Calculated properties

[HSE06] Si_3≡C• defect near the interface of SiO2 on the polar faces of 4H-SiC, 0.8 Å into the 4H-SiC from interface 2, the C face, (000-1), of 4H-SiC against SiO2, total charge 0, reaction: C-F + H2O → C-OH + HF (remark: one path at one site in one model; not checked against measurements): energy of the activated complex (ref. charge-neutral passivated site alone and free H2O) = 3.73 eV, product-state energy referenced to the isolated neutral passivated defect and gaseous H2O = -0.15 eV
[HSE06] Si dangling bond (Ge, O, Si back bonds) near the interface in HfO2/SiO2/Si0.75Ge0.25(001) strained to match Si, 0.6 Å into the Si0.75Ge0.25 from interface 1, the upper (001) face of Si0.75Ge0.25 against SiO2, total charge 0, reaction: Si-H + H2O → Si-OH + H2 (remark: one path at one site in one model; not checked against measurements): energy of the activated complex (ref. charge-neutral passivated site alone and free H2O) = 1.93 eV
[HSE06] N3≡Ga• dangling bond near the SiO2/GaN polar-face interfaces, 0.7 Å into the GaN from interface 1, the Ga face, (0001), of GaN against SiO2, total charge 0, reaction: Ga-H + H2O → Ga-OH + H2 (remark: one path at one site in one model; an end point may not be fully relaxed; more than one step, with one saddle converged; not checked against measurements): energy of the activated complex (ref. charge-neutral passivated site alone and free H2O) = 1.08 eV
[HISS] a Ge dangling bond (backed by two Ge and one O) near the interface of GeO2 on Ge(001), 0.9 Å into the Ge from interface 1, total charge 0, reaction: Ge-H + H2O → Ge-OH + H2 (remark: one path at one site in one model; an end point may not be fully relaxed; more than one step, with one saddle converged; not checked against measurements): energy of the activated complex (ref. charge-neutral passivated site alone and free H2O) = 1.62 eV
[r²SCAN+rVV10] trivalent Si center back-bonded to two N atoms and one O atom near the Si(001)/Si4O5N2 interface, 4.1 Å into the amorphous Si4O5N2 from interface 1, total charge 0, reaction: Si-H + H2O → Si-OH + H2 (remark: one path at one site in one model; an end point may not be fully relaxed; more than one step, with one saddle converged; not checked against measurements): energy of the activated complex (ref. charge-neutral passivated site alone and free H2O) = -0.45 eV
[r²SCAN+rVV10] As dangling bond with mixed Al/Ga/In back bonds (one of each) near the As-terminated In0.5Ga0.5As(001)/Al2O3 interface, 1.0 Å into the In0.5Ga0.5As from interface 2, the lower As-terminated (001) face of In0.5Ga0.5As against Al2O3, total charge 0, reaction: As-H + H2O → As-OH + H2 (remark: one path at one site in one model; an end point may not be fully relaxed; more than one step, with one saddle converged; not checked against measurements): energy of the activated complex (ref. charge-neutral passivated site alone and free H2O) = 0.72 eV